Calculated properties

[HSE06//r2SCAN+rVV10] initially bare monoclinic HfO2(-111), after replacing 10.7 O per nm² by S, 1.31 nm² cell (remark: a rebuilt layer, which a real surface needn't reach): vacuum level shift relative to the unmodified surface, referenced to the electrostatic potential deep in the slab = 1.20 eV
[rev-vdW-DF2//r2SCAN+rVV10] fluorinated α-Al₂O₃(0001), with 15.3 bridging F per nm², after replacing 1.5 O per nm² by 2 F each, cell area 1.37 nm² (remark: a rebuilt layer, which a real surface needn't reach): vacuum level shift relative to the unmodified surface, referenced to the electrostatic potential deep in the slab = 0.93 eV
[RPBE//r2SCAN+rVV10] initially clean Si(100)-p(2×2) with buckled dimers after adsorption of 5.1 HCl molecules per nm², cell area 1.18 nm² (remark: a rebuilt layer, which a real surface needn't reach; r2SCAN+rVV10 missed its lab check on level shifts): vacuum level shift relative to the unmodified surface, referenced to the electrostatic potential deep in the slab = 0.49 eV